{"formula": "tetragonal Ni₈Si(211)", "sg": "I4/mmm, no. 139", "xc": "DFT (r2SCAN)", "work function Φ [eV]": 4.43}